DFT results

1. fluorinated (001)-oriented m-HfO2 slab with 7.6 bridge-bonded F atoms per nm², N atom (bonded to 2 C and Si) of intact adsorbed SiMe2(NMe2)2, coverage 0.95 × 10¹⁴ cm⁻²: r²SCAN ΔSCF on r²SCAN+rVV10 geometries (remark: its lab check passed, but had no case like this; one of several forms of this termination; the surface is metastable, as it has a lower form) N 1s binding energy (referenced to the vacuum level of the adsorbate-free surface, calibrated to one measured line) 404.12 eV
2. β-Si3N4(0001) surface with 6.0 NH2 and 6.0 NH groups per nm², N atom (in C6H18N3Zr; bonded to 2 H and Zr; accepting an H bond from N) of the adsorbed product of the step N-Zr(NEtMe)3* + NH3 → N-Zr(NH2)(NEtMe)2* + HNEtMe (earlier: Zr(NEtMe)4 binds at N-H and loses NEtMe as HNEtMe), coverage 0.67 × 10¹⁴ cm⁻²: PBEsol ΔSCF on r²SCAN+rVV10 geometries (remark: its lab check passed, but had no case like this; the product may have lower forms) N 1s binding energy (referenced to the vacuum level of the adsorbate-free surface, calibrated to one measured line) 401.18 eV, N 1s binding energy shift relative to the substrate peak 0.63 eV